Simulation summary

Calculations on AlMe2Cl adsorbed on Ge(111), with one H on each top Ge atom (coverage 0.80 per nm², intact) with ωB97M-V//r2SCAN+rVV10 (remark: not checked against measurements; counts from the monomer, though the vapour can be largely dimers) yield a ΔE_ads (negative means binding) of -0.51 eV.